First-principles data

r2SCAN+rVV10 gives Hg2SeS in P3121, No. 152 a density of 8.51 g/cm³, an energy above competing phases of 5 meV/atom and a cohesive energy of 2.06 eV/atom.
r2SCAN+rVV10 gives CuInSeS in I212121, No. 24 a density of 5.34 g/cm³, an energy above competing phases of 4 meV/atom and a cohesive energy of 3.72 eV/atom.